Simulation summary

## O-deficient site (V_O) with added S close to the a-HfO2/a-In2O3 interface, 2.4 Å from interface 1 on the amorphous In2O3 side
DFT (r2SCAN) results
remark: one site in one model; a metastable level in HSE06; the glass itself may hold the carrier; includes a wider rearrangement of the stack; the same calculation in HSE06 missed its lab check
Et − Ev (+3/+2), a-In2O3: 0.73 eV